DFT results

Formula; Space group; Case; Theory; Remark; Substitution energy E_sub [eV]
monoclinic ruthenium platinum palladium silicide (Ru₃PtPd₂Si₃); Pm, monoclinic; Pb substituting for Pt, 1/4 substitution; r2SCAN+SOC; doubtful: it includes the strain energy of another functional's geometry; 3.57
trigonal hafnium vanadium carbide (Hf₂VC₃); P3̄m1, trigonal; Ge substituting for C (next to 3 Hf and 3 V), 1/12 substitution; LAK; doubtful: it includes the strain energy of another functional's geometry; 2.62
Ruddlesden–Popper Sr3Ti2O7; I4/mmm; Re substituting for Sr (9-fold site), 1 in 12; HSE06; -; 8.08
tetragonal HfZr₄CN₄; I4mm, tetragonal; S substituting for N (site 2 of 4), 1/20 substitution; PBEsol; -; 2.11
chalcopyrite AgGaS2; I-42d; Nb substituting for Ga, 1 in 8; r²SCAN; -; 0.62
orthorhombic CdSnPAs; I2₁2₁2₁, orthorhombic; Se substituting for As, 1/8 substitution; optB88-vdW; doubtful: it includes the strain energy of another functional's geometry; -0.17
La2InSi2; P4/mbm; Ga substituting for Si, 1 in 12; r²SCAN; -; 0.07
rhombohedral HgIn₄P₄S; R3m, rhombohedral; Ge substituting for In (site 2 of 4), 1/16 substitution; r²SCAN; -; 1.44
Al5AsSb4; I-4; Te substituting for Sb, 1 in 16; HSE06; doubtful; 0.65
tetragonal magnesium lanthanum rhodium germanide (MgLaRhGe₂); I4̄m2, tetragonal; Sr substituting for La, 1/5 substitution; r2SCAN+SOC; -; 1.08
BaSrPtZn; R3m; Ca substituting for Sr, 1 in 7; r²SCAN; -; 0.03
In3GaSe4; R3m; Bi substituting for Se (site 3 of 4), 1 in 16; SevenNet-l3i5+D3(BJ) (machine-learned potential); -; 1.42
tetragonal cobalt silicide (CoSi₄); I4/mmm, tetragonal; Pd substituting for Co, 1/5 substitution; SevenNet-0 (machine-learned potential); -; 0.60
orthorhombic Ga₄N₂PAs; Amm2, orthorhombic; Si substituting for As, 1/6 substitution; r2SCAN+D3(BJ); doubtful; 1.59
tetragonal cadmium zinc telluride (CdZn₅Te₆); P4̄m2, tetragonal; Li substituting for Zn (site 3 of 3), 1/10 substitution; r²SCAN; -; 0.06
monoclinic silver zinc gallium selenide (AgZn₂GaSe₄); Pm, monoclinic; Br substituting for Se (next to 1 Ga and 3 Zn), 1/16 substitution; r2SCAN+SOC; doubtful: it includes the strain energy of another functional's geometry; 0.97
SrTa3O6; R3m; W substituting for Ta, 1 in 15; HSE06; doubtful: the cell isn't fully relaxed; 2.26
orthorhombic Al₈PAs₆Sb; Pmm2, orthorhombic; Sn substituting for Sb, 1/4 substitution; LDA; doubtful: it includes the strain energy of another functional's geometry; 1.57
hexagonal barium nickelate (BaNiO₃); P6₃mc, hexagonal; Zn substituting for Ni, 1/6 substitution; HSE06; doubtful: it includes the strain energy of another functional's geometry; 2.74
tetragonal bismuth molybdenum oxide (Bi₂MoO₆); P4₂/mnm, tetragonal; Nb substituting for Mo, 1/4 substitution; r2SCAN+rVV10; -; -1.71
Mg3BN3; P4/mmm; In substituting for Mg (4-fold site), 1 in 24; r²SCAN; -; 2.68
hexagonal Mg₂Cu₃Ga intermetallic; P6₃/mmc, hexagonal; Sn substituting for Ga, 1/6 substitution; MACE-MPA-0 (machine-learned potential); -; 0.53
TaMoS3Se; P1; W substituting for Mo (next to 3 S and 3 Se), 1 in 4; MACE-MPA-0 (machine-learned potential); doubtful: it includes the strain energy of another functional's geometry; 0.17
monoclinic cadmium mercury zinc telluride (Cd₂Hg₄ZnTe₇); Cm, monoclinic; I substituting for Te (site 4 of 7), 1/21 substitution; HSE06; doubtful; 0.90
triclinic Sn₃Te₂S₂; P1̄, triclinic; Se substituting for Te, 1/10 substitution; r2SCAN+D3(BJ); doubtful: it includes the strain energy of another functional's geometry; -0.22
rhombohedral Ca₂PtNi₃ intermetallic; R3̄m, rhombohedral; Ti substituting for Ca, 1/8 substitution; HSE06; doubtful: it includes the strain energy of another functional's geometry; 0.77
fergusonite lanthanum niobate; -; Hf substituting for Nb, 1/4 substitution; SevenNet-l3i5 (machine-learned potential); doubtful; -0.29
monoclinic palladium tin selenide (PdSnSe₄); C2/m, monoclinic; N substituting for Se (next to 2 Pd and 1 Sn), 1/24 substitution; HSE06+D3(BJ); -; 3.77
tetragonal titanium niobium silicide (Ti₂NbSi₂); P4/mbm, tetragonal; Zr substituting for Ti, 1/12 substitution; r2SCAN+rVV10; doubtful: it includes the strain energy of another functional's geometry; 0.01
orthorhombic cadmium mercury selenide (CdHg₃Se₄); Pmn2₁, orthorhombic; I substituting for Se (site 1 of 3), 1/16 substitution; rSCAN; doubtful: it includes the strain energy of another functional's geometry; 0.25
cubic MgLaCuZn intermetallic; F4̄3m, cubic; Ca substituting for Mg, 1/8 substitution; HSE06; doubtful; 0.44
YVOSe2; C2/m; Ba substituting for Y, 1 in 6; r²SCAN; -; 1.80